Calculated properties

formula  space group  case  functional  remark  result
single Nb atom on a freestanding h-BN monolayer with a tetravacancy made by removing one boron atom and its three nearest neighbours  -  -  rev-vdW-DF2 on r²SCAN+rVV10 geometries  the same calculation in r2SCAN+rVV10 missed its lab check  binding energy at the most stable site, relative to the free atom (positive = bound) 3.23 eV; energy relative to an adatom on the pristine sheet at its deepest site -2.20 eV
Hf atom adsorbed on divacancy-defective free-standing graphene  -  -  rev-vdW-DF2 on r²SCAN+rVV10 geometries  the same calculation in r2SCAN+rVV10 missed its lab check  binding energy at the most stable site, relative to the free atom (positive = bound) 7.92 eV; transition-state energy for penetration relative to the free atom -5.79 eV; energy relative to an adatom on the pristine sheet at its deepest site -6.30 eV; ΔE_TS for passing through the sheet (ref. adatom on pristine sheet) -4.17 eV
Cu adatom on suspended single-layer 1H-MoS2 with a single Nb_Mo substitution  -  -  rev-vdW-DF2 on r²SCAN+rVV10 geometries  the same calculation in r2SCAN+rVV10 missed its lab check  binding energy at the most stable site, relative to the free atom (positive = bound) 3.03 eV; transition-state energy for penetration relative to the free atom 1.73 eV; energy relative to an adatom on the pristine sheet at its deepest site -1.67 eV; ΔE_TS for passing through the sheet (ref. adatom on pristine sheet) 3.09 eV
single Sb atom on suspended single-layer 1T-PtS2 with one V_S in the top face  -  -  r²SCAN+rVV10  this method missed its lab check; may not be converged  binding energy at the most stable site, relative to the free atom (positive = bound) 3.52 eV; transition-state energy for penetration relative to the free atom -0.39 eV; ΔE at the most stable site vs. bulk Sb -0.73 eV; energy at the through-sheet saddle point with respect to bulk antimony 2.40 eV; energy relative to an adatom on the pristine sheet at its deepest site -2.59 eV; ΔE_TS for passing through the sheet (ref. adatom on pristine sheet) 0.54 eV
Ni adatom on free-standing 1H-WSe2 monolayer with a W monovacancy  -  -  r²SCAN+rVV10  this method missed its lab check  binding energy at the most stable site, relative to the free atom (positive = bound) 7.00 eV; ΔE at the most stable site vs. bulk Ni -2.15 eV; energy relative to an adatom on the pristine sheet at its deepest site -4.40 eV
Al  Fm-3m  interstitial O paired with Cu substituting for Al, 108-site supercell, 3.33 Å apart, sharing 2 host neighbours, O beside 4 Al  DFT-r2SCAN  not checked against measurements; may not be converged with the k-mesh  binding energy E_b (positive values indicate an attractive interaction) 0.029 eV
one Pb atom on free-standing monolayer 1H-MoS2 with a vacancy of one Mo and three of its S neighbours (cut from the upper face)  -  -  HSE06+rVV10 on r²SCAN+rVV10 geometries  the same calculation in r2SCAN+rVV10 missed its lab check  binding energy at the most stable site, relative to the free atom (positive = bound) 3.41 eV; transition-state energy for penetration relative to the free atom -1.86 eV; energy relative to an adatom on the pristine sheet at its deepest site -2.31 eV; ΔE_TS for passing through the sheet (ref. adatom on pristine sheet) -0.75 eV
Au adatom on free-standing 1H-MoSe2 monolayer with a Mo monovacancy  -  -  HSE06+rVV10 on r²SCAN+rVV10 geometries  the same calculation in r2SCAN+rVV10 missed its lab check  binding energy at the most stable site, relative to the free atom (positive = bound) 4.50 eV; transition-state energy for penetration relative to the free atom -4.49 eV; energy relative to an adatom on the pristine sheet at its deepest site -3.61 eV; ΔE_TS for passing through the sheet (ref. adatom on pristine sheet) -3.61 eV
one K atom on free-standing graphene with a six-atom hole (one ring)  -  -  rev-vdW-DF2 on r²SCAN+rVV10 geometries  the same calculation in r2SCAN+rVV10 missed its lab check  binding energy at the most stable site, relative to the free atom (positive = bound) 3.34 eV; transition-state energy for penetration relative to the free atom -3.21 eV; energy relative to an adatom on the pristine sheet at its deepest site -2.09 eV; ΔE_TS for passing through the sheet (ref. adatom on pristine sheet) -1.96 eV
single Ru atom on unsupported 1H-phase WSe2 monolayer with a pore left by removing one W and its full shell of six Se  -  -  rev-vdW-DF2 on r²SCAN+rVV10 geometries  the same calculation in r2SCAN+rVV10 missed its lab check; the empty opening is metastable  binding energy at the most stable site, relative to the free atom (positive = bound) 7.02 eV; energy relative to an adatom on the pristine sheet at its deepest site -4.51 eV
one Mo atom on free-standing monolayer 1H-WS2 with O in place of one S of the upper face  -  -  rev-vdW-DF2 on r²SCAN+rVV10 geometries  the same calculation in r2SCAN+rVV10 missed its lab check; a lower state that displaces an atom of the sheet isn't counted  binding energy at the most stable site, relative to the free atom (positive = bound) 2.41 eV; energy relative to an adatom on the pristine sheet at its deepest site -1.44 eV
isolated Y atom on a suspended pristine 1H-NbS2 monolayer  -  -  RPBE on rev-vdW-DF2 geometries  the same calculation in r2SCAN+rVV10 missed its lab check  binding energy at the most stable site, relative to the free atom (positive = bound) 6.40 eV; transition-state energy for penetration relative to the free atom -1.98 eV
one Co atom on free-standing pristine monolayer h-BN, at 6% biaxial tension  -  -  rev-vdW-DF2 on r²SCAN+rVV10 geometries  the same calculation in r2SCAN+rVV10 missed its lab check  binding energy at the most stable site, relative to the free atom (positive = bound) 0.79 eV; transition-state energy for penetration relative to the free atom 0.91 eV
one Ru atom adsorbed on a freestanding 1H-MoS2 monolayer bearing one upper-surface V_S, at 2% biaxial tension  -  -  HSE06+rVV10 on r²SCAN+rVV10 geometries  the same calculation in r2SCAN+rVV10 missed its lab check  binding energy at the most stable site, relative to the free atom (positive = bound) 4.83 eV; transition-state energy for penetration relative to the free atom -1.64 eV; energy relative to an adatom on the pristine sheet at its deepest site -2.22 eV; ΔE_TS for passing through the sheet (ref. adatom on pristine sheet) 0.98 eV
one Cd atom on free-standing pristine hexagonal bilayer SiO2  -  -  rev-vdW-DF2 on r²SCAN+rVV10 geometries  the same calculation in r2SCAN+rVV10 missed its lab check  binding energy at the most stable site, relative to the free atom (positive = bound) 0.10 eV; transition-state energy for penetration relative to the free atom 1.58 eV
single Y atom on unsupported monolayer hexagonal BN with a six-atom ring hole passivated by 6 H, one per rim atom  -  -  RPBE on r²SCAN+rVV10 geometries  the same calculation in r2SCAN+rVV10 missed its lab check  binding energy at the most stable site, relative to the free atom (positive = bound) 0.36 eV; transition-state energy for penetration relative to the free atom 0.25 eV; energy relative to an adatom on the pristine sheet at its deepest site -0.41 eV; ΔE_TS for passing through the sheet (ref. adatom on pristine sheet) 0.20 eV
Sn adatom on free-standing graphene with a divacancy having 4 edge C atoms substituted by N  -  -  HSE06+rVV10 on r²SCAN+rVV10 geometries  the same calculation in r2SCAN+rVV10 missed its lab check  binding energy at the most stable site, relative to the free atom (positive = bound) 5.29 eV; transition-state energy for penetration relative to the free atom -2.12 eV; energy relative to an adatom on the pristine sheet at its deepest site -4.83 eV; ΔE_TS for passing through the sheet (ref. adatom on pristine sheet) -1.66 eV
Cu  Fm-3m  interstitial-substitutional O-S pair (S on the Cu site), 108-site supercell  DFT-r2SCAN  not checked against measurements  binding energy of the lowest-energy configuration found (positive = attractive) 0.249 eV
one Cr atom on free-standing monolayer 1H-TaS2 with O in place of one S of the upper face  -  -  rev-vdW-DF2  the same calculation in r2SCAN+rVV10 missed its lab check  binding energy at the most stable site, relative to the free atom (positive = bound) 3.75 eV; transition-state energy for penetration relative to the free atom -1.07 eV; ΔE at the most stable site vs. bulk Cr 0.59 eV; energy at the through-sheet saddle point with respect to bulk chromium 3.27 eV; energy relative to an adatom on the pristine sheet at its deepest site -0.12 eV; ΔE_TS for passing through the sheet (ref. adatom on pristine sheet) 2.57 eV
Zr single atom on pristine GaS monolayer, free-standing  -  -  r²SCAN+rVV10  this method missed its lab check; the atom pulls one of the sheet's from its place; a lower state that displaces an atom of the sheet isn't counted  binding energy at the most stable site, relative to the free atom (positive = bound) 3.01 eV; ΔE at the most stable site vs. bulk Zr 2.95 eV
one Al atom on free-standing monolayer 1T-HfS2 with one S vacancy in the upper face  -  -  rev-vdW-DF2 on r²SCAN+rVV10 geometries  the same calculation in r2SCAN+rVV10 missed its lab check  binding energy at the most stable site, relative to the free atom (positive = bound) 2.51 eV; transition-state energy for penetration relative to the free atom -0.44 eV; energy relative to an adatom on the pristine sheet at its deepest site -0.03 eV; ΔE_TS for passing through the sheet (ref. adatom on pristine sheet) 2.03 eV
Cs adatom on a free-standing 1H-MoS2 monolayer with a V_S2 column vacancy (top and bottom S of the same column missing)  -  -  RPBE on r²SCAN+rVV10 geometries  the same calculation in r2SCAN+rVV10 missed its lab check  binding energy at the most stable site, relative to the free atom (positive = bound) 2.36 eV; transition-state energy for penetration relative to the free atom 7.04 eV; energy relative to an adatom on the pristine sheet at its deepest site -0.98 eV; ΔE_TS for passing through the sheet (ref. adatom on pristine sheet) 8.42 eV
Cr adatom on free-standing graphene with a divacancy having 4 edge C atoms substituted by O  -  -  rev-vdW-DF2 on r²SCAN+rVV10 geometries  the same calculation in r2SCAN+rVV10 missed its lab check  binding energy at the most stable site, relative to the free atom (positive = bound) 1.57 eV; energy relative to an adatom on the pristine sheet at its deepest site -1.16 eV
single Au adatom on free-standing pristine monolayer h-BN under 6% biaxial tensile strain  -  -  rev-vdW-DF2 on r²SCAN+rVV10 geometries  the same calculation in r2SCAN+rVV10 missed its lab check  binding energy at the most stable site, relative to the free atom (positive = bound) 0.48 eV; transition-state energy for penetration relative to the free atom 5.24 eV
Cs atom adsorbed on divacancy-defective free-standing graphene  -  -  rev-vdW-DF2 on r²SCAN+rVV10 geometries  the same calculation in r2SCAN+rVV10 missed its lab check  binding energy at the most stable site, relative to the free atom (positive = bound) 2.39 eV; transition-state energy for penetration relative to the free atom 5.56 eV; energy relative to an adatom on the pristine sheet at its deepest site -0.85 eV; ΔE_TS for passing through the sheet (ref. adatom on pristine sheet) 7.09 eV
Al single atom on divacancy-defective freestanding h-BN monolayer  -  -  HSE06+rVV10 on r²SCAN+rVV10 geometries  the same calculation in r2SCAN+rVV10 missed its lab check  binding energy at the most stable site, relative to the free atom (positive = bound) 8.43 eV; energy relative to an adatom on the pristine sheet at its deepest site -8.11 eV
one bismuth atom on an unsupported 1H-phase MoTe2 monolayer with one tellurium vacancy on the upper side  -  -  rev-vdW-DF2 on r²SCAN+rVV10 geometries  the same calculation in r2SCAN+rVV10 missed its lab check  binding energy at the most stable site, relative to the free atom (positive = bound) 3.75 eV; transition-state energy for penetration relative to the free atom 1.74 eV; energy relative to an adatom on the pristine sheet at its deepest site -3.30 eV; ΔE_TS for passing through the sheet (ref. adatom on pristine sheet) 2.20 eV
one In atom on free-standing pristine monolayer 1T-SnS2  -  -  r²SCAN+rVV10  this method missed its lab check  binding energy at the most stable site, relative to the free atom (positive = bound) 2.49 eV; ΔE at the most stable site vs. bulk In 0.15 eV
one W atom on free-standing monolayer 1H-WS2 with a vacancy of one W and all its six S neighbours  -  -  RPBE on r²SCAN+rVV10 geometries  the same calculation in r2SCAN+rVV10 missed its lab check; includes a lasting relaxation of the sheet; the empty opening is metastable  binding energy at the most stable site, relative to the free atom (positive = bound) 8.39 eV; transition-state energy for penetration relative to the free atom -7.95 eV; energy relative to an adatom on the pristine sheet at its deepest site -7.58 eV; ΔE_TS for passing through the sheet (ref. adatom on pristine sheet) -7.14 eV
one Mo atom on free-standing monolayer graphene with a single C vacancy at 6% biaxial stretching  -  -  RPBE on r²SCAN+rVV10 geometries  the same calculation in r2SCAN+rVV10 missed its lab check  binding energy at the most stable site, relative to the free atom (positive = bound) 7.92 eV; transition-state energy for penetration relative to the free atom -5.92 eV; energy relative to an adatom on the pristine sheet at its deepest site -7.42 eV; ΔE_TS for passing through the sheet (ref. adatom on pristine sheet) -5.43 eV
one Sr atom on free-standing pristine monolayer 1H-NbS2  -  -  rev-vdW-DF2  the same calculation in r2SCAN+rVV10 missed its lab check  binding energy at the most stable site, relative to the free atom (positive = bound) 5.11 eV; transition-state energy for penetration relative to the free atom 1.01 eV; ΔE at the most stable site vs. bulk Sr -3.53 eV; energy at the through-sheet saddle point with respect to bulk strontium 2.60 eV
single Sc atom on suspended single-layer 1T-ZrS2 with one V_S in the top face  -  -  r²SCAN+rVV10  this method missed its lab check  binding energy at the most stable site, relative to the free atom (positive = bound) 4.94 eV; ΔE at the most stable site vs. bulk Sc -0.75 eV; energy relative to an adatom on the pristine sheet at its deepest site -0.12 eV